Calculated properties

r2SCAN+rVV10 and PBEsol+U predicts that InMnAgTe3 [Cm] has an elastic constant (C11) of 65.5 GPa, an elastic constant (C12) of 30.1 GPa, an elastic constant (C13) of 33.6 GPa, an elastic constant (C22) of 62.8 GPa, an elastic constant (C23) of 36.6 GPa and an elastic constant (C33) of 61.1 GPa.
DFT-r2SCAN predicts that ZnTiN2 [Pna21] has an elastic constant (C44) of 64.3 GPa, an elastic constant (C55) of 59.4 GPa and an elastic constant (C66) of 64.3 GPa.
DFT-r2SCAN gives PdSrBaF6 [Aea2] an elastic constant (C44) of 20.7 GPa, an elastic constant (C55) of 20.1 GPa and an elastic constant (C66) of 27.3 GPa.
DFT-r2SCAN gives KGeON [Pca21] an elastic constant (C11) of 151 GPa, an elastic constant (C12) of 56.6 GPa, an elastic constant (C13) of 38.2 GPa, an elastic constant (C22) of 116 GPa, an elastic constant (C23) of 46.0 GPa and an elastic constant (C33) of 207 GPa.
DFT-r2SCAN predicts that γ-manganese tetraphosphide has an elastic constant (C44) of 97.6 GPa, an elastic constant (C55) of 113 GPa, an elastic constant (C66) of 172 GPa, an elastic constant (C15) of -18.3 GPa, an elastic constant (C25) of 16.1 GPa and an elastic constant (C35) of -17.7 GPa.
r2SCAN+rVV10 and r2SCAN predicts that BiMg2CaP [P3m1] has an elastic constant (C11) of 93.7 GPa, an elastic constant (C12) of 35.2 GPa, an elastic constant (C13) of 25.8 GPa, an elastic constant (C33) of 84.7 GPa, an elastic constant (C44) of 38.4 GPa and an elastic constant (C14) of 0.8 GPa.
DFT-r2SCAN predicts that HfGa5La3O14 [P321] has an elastic constant (C11) of 185 GPa, an elastic constant (C12) of 102 GPa, an elastic constant (C13) of 101 GPa, an elastic constant (C33) of 257 GPa, an elastic constant (C44) of 50.7 GPa and an elastic constant (C14) of -7.5 GPa.
r2SCAN+rVV10 and r2SCAN gives C16H14K2N6O5 [C2] an elastic constant (C44) of 8.6 GPa, an elastic constant (C55) of 8.5 GPa, an elastic constant (C66) of 2.3 GPa, an elastic constant (C15) of -7.8 GPa, an elastic constant (C25) of 0.3 GPa and an elastic constant (C35) of -0.8 GPa.
r2SCAN and HSE06 predicts that Cu2VO7P [Cm] has an elastic constant (C44) of 75.6 GPa, an elastic constant (C55) of 47.9 GPa, an elastic constant (C66) of 17.7 GPa, an elastic constant (C15) of 12.2 GPa, an elastic constant (C25) of 26.2 GPa and an elastic constant (C35) of 46.1 GPa.
r2SCAN+rVV10 and r2SCAN gives BaS3 [P-421m] an elastic constant (C11) of 69.5 GPa, an elastic constant (C12) of 37.8 GPa, an elastic constant (C13) of 24.2 GPa, an elastic constant (C33) of 68.9 GPa, an elastic constant (C44) of 28.5 GPa and an elastic constant (C66) of 40.2 GPa.
r2SCAN and PBEsol+U gives AgCrTiS4 [Cm] an elastic constant (C11) of 67.8 GPa, an elastic constant (C12) of 34.2 GPa, an elastic constant (C13) of 47.7 GPa, an elastic constant (C22) of 143 GPa, an elastic constant (C23) of 41.2 GPa and an elastic constant (C33) of 108 GPa.
DFT-r2SCAN gives Al11ZnLaO19 [P63mc] an elastic constant (C11) of 419 GPa, an elastic constant (C12) of 167 GPa, an elastic constant (C13) of 105 GPa, an elastic constant (C33) of 329 GPa and an elastic constant (C44) of 111 GPa.